Simulation summary

1. amorphous SiO2 with 4.1 OH per nm², carrying the product of O-H* + Ru(cymene)(chd) → O-Ru(cymene)(chd·H)*, reaction Ru(cymene)(chd·H)* + H2 → RuH(cymene)(chd·H)* + H* (with that H on an atom that held the fragment), 1.45 nm² cell: r2SCAN+rVV10 (remark: a product has no bond to the surface, and might desorb; one patch of a glass that a learned potential made; other bonds change too; the precursor's own reaction is doubtful; the slab has a lower form) H–O bond length of the newly formed bond in the product 0.99 angstrom, Ru–H bond length of the newly formed bond in the product 1.62 angstrom
2. aminated (001) facet of monoclinic HfO2 with bridge sites occupied by NH2 at 3.8 groups/nm² and OH at 3.8 groups/nm², reaction MoO2Cl2 → MoO2Cl(H)* + Cl* (addition of the surface's O-H to its oxo ligand, with what it took from the surface in brackets, in which further bonds part too), simulation cell cross-section 1.06 nm²: r2SCAN+rVV10 (remark: other bonds change too; the slab has a lower form) H–O bond length of the newly formed bond in the product 0.96 angstrom, Mo–O bond length of the newly formed bond in the product 2.16 angstrom